Q: What does r²SCAN give for the (11-20) facet of Mg<sub>3</sub>Ga (P-6m2, No. 187) (6.4 Å thick film)?
A: The surface energy γ is 0.73 J m⁻².

Task: estimate the r2SCAN+rVV10 result for MgLu<sub>2</sub>TiO<sub>6</sub> (R-3, No. 148).
Answer: ΔE<sub>f</sub> -3.54 eV atom⁻¹

Q: What does r2SCAN+D3(BJ) give for a gold-for-zinc substitution (Au<sub>Zn</sub>) in CaZnIn<sub>5</sub> (P4/mmm, No. 123) (substitution level 1/4)?
A: The ΔE<sub>sub</sub> is -0.76 eV.

Q: What does PET-OMAD-S+D3(BJ) (machine-learned potential) give for Hf<sub>4</sub>SnS<sub>10</sub> (C2/m, No. 12)?
A: The lowest Γ-point phonon frequency excluding acoustic modes (imaginary reported as negative) is 38.06 cm^-1.

Q: What does HSE06 give for Co<sub>4</sub>BC (Fdd2, No. 43)?
A: The calculated band gap E<sub>g</sub> is 0.00 eV.

Q: What does HSE06 give for Fe substituting for Mg in BaMgBiF (P4/nmm) (1 in 8) (remark: doubtful: it includes the strain energy of another functional's geometry)?
A: The ΔE<sub>sub</sub> is 1.26 eV.

Q: What does LDA give for a 2D sheet of ordered GeS<sub>0.5</sub>Se<sub>0.5</sub> (Pmc2<sub>1</sub>, No. 26) (2-layer stack) (remark: doubtful)?
A: The CBM depth below vacuum is 3.63 eV.

Task: estimate the HSE06 result for the neutral oxygen vacancy (V<sub>O</sub>) in MnPd<sub>2</sub>O<sub>6</sub> (P-31m, No. 162) (supercell size: 27 atoms).
Answer: calculated largest gap near E<sub>F</sub> 1.122 eV, calculated gap between the highest occupied and lowest unoccupied levels 1.122 eV, total spin moment m<sub>s</sub> of the cell 9 μ_B and maximum spin magnetic moment on a single atom 2.854 μ_B

Task: estimate the BLYP result for Nb<sub>5</sub>Si<sub>3</sub> (P6<sub>3</sub>/mcm, No. 193).
Answer: density of states within about 0.4 eV of the Fermi energy 0.727 states/eV per atom

Q: What does r2SCAN+D3(BJ)-ATM give for a tin-for-calcium substitution (Sn<sub>Ca</sub>) in titanite-type CaGe<sub>2</sub>O<sub>5</sub> (C2/c, No. 15) (substitution level 1/4)?
A: The ΔE<sub>sub</sub> is 5.58 eV.

Task: estimate the r²SCAN result for an antimony-for-germanium substitution (Sb<sub>Ge</sub>) (site 2 of 2) in BaCaRh<sub>2</sub>Ge<sub>2</sub> (P4mm, No. 99) (substitution level 1/8).
Answer: ΔE<sub>sub</sub> 0.05 eV

Task: estimate the PBEsol0 result for a selenium-for-sulfur substitution (Se<sub>S</sub>) in CuIn<sub>2</sub>AsS<sub>2</sub> (I-4m2, No. 119) (substitution level 1/10) (remark: doubtful).
Answer: calculated largest gap near E<sub>F</sub> 1.270 eV and calculated gap between the highest occupied and lowest unoccupied levels 1.270 eV

Q: What does PBEsol give for Hf<sub>3</sub>PdNiCuAl<sub>3</sub> (P-6, No. 174)?
A: The density of states within about 0.4 eV of the Fermi energy is 0.565 states/eV per atom.

Q: What does HSE06 give for Ag substituting for Zn (6-fold site) in Ca3PtZn8 (R-3m) (1 in 32)?
A: The ΔE<sub>sub</sub> is 0.02 eV.

Q: What does r²SCAN give for HfV<sub>3</sub>Bi<sub>2</sub> (Cmcm, No. 63) (remark: doubtful)?
A: The crystallographic density D<sub>x</sub> is 10.02 g/cm3, the mean nearest-neighbour distance is 2.737 Å, the unit cell dimension a is 6.079 Å, the lattice constant b is 13.42 Å, the lattice constant c is 6.087 Å and the average distance between V and its 4 nearest neighbours is 2.658 Å.

Q: What does r2SCAN+D3(BJ)-ATM give for a sheet of CuB2C8N8 (C2/m) (2 layers)?
A: The IP is 9.20 eV.